{"formula": "BaZrS3", "sg": "C2/m", "xc": "r²SCAN+rVV10", "distance between the nearest zirconium and sulfur atoms [Å]": 2.55, "distance between the nearest barium and sulfur atoms [Å]": 3.18}
{"formula": "TiRh2Pt5", "sg": "Pbam", "xc": "DFT-r2SCAN", "distance between the nearest titanium and platinum atoms [Å]": 2.69, "shortest Pt–Pt distance [Å]": 2.71, "distance between the nearest rhodium and platinum atoms [Å]": 2.71, "distance between the nearest titanium and rhodium atoms [Å]": 2.71}
{"formula": "Mg30NiTiO32", "sg": "P4/mmm", "xc": "r²SCAN+U", "distance between the nearest titanium and oxygen atoms [Å]": 1.93, "distance between the nearest magnesium and oxygen atoms [Å]": 2.04, "distance between the nearest nickel and oxygen atoms [Å]": 2.16}
{"formula": "Pd2Zr4N", "sg": "Fd-3m, #227", "xc": "DFT-r2SCAN", "distance between the nearest zirconium and nitrogen atoms [Å]": 2.32, "distance between the nearest zirconium and palladium atoms [Å]": 2.76}
{"formula": "Al5S8", "sg": "F-43m, #216", "xc": "DFT-r2SCAN", "distance between the nearest aluminum and sulfur atoms [Å]": 2.29}
{"formula": "Tl2ScLi", "sg": "P4/mmm, #123", "xc": "DFT-r2SCAN", "distance between the nearest lithium and thallium atoms [Å]": 3.06, "distance between the nearest scandium and thallium atoms [Å]": 3.06}
{"formula": "PdNbP2", "sg": "Pnma, #62", "xc": "DFT-r2SCAN", "distance between the nearest palladium and phosphorus atoms [Å]": 2.41, "distance between the nearest niobium and phosphorus atoms [Å]": 2.54}
{"formula": "C16H28CoN2O8", "sg": "P-1, #2", "xc": "r²SCAN+rVV10", "distance between the nearest hydrogen and carbon atoms [Å]": 1.09, "distance between the nearest carbon and oxygen atoms [Å]": 1.24, "distance between the nearest nitrogen and carbon atoms [Å]": 1.48, "distance between the nearest cobalt and oxygen atoms [Å]": 2.00}